First-principles data

WC predicts that HfTi3S7O (Amm2) (remark: doubtful: the cell and its end members may not have kept one structure) has an energy of mixing from HfTi3O8 and HfTi3S8 in the Cmmm structure of 63.72 meV/atom.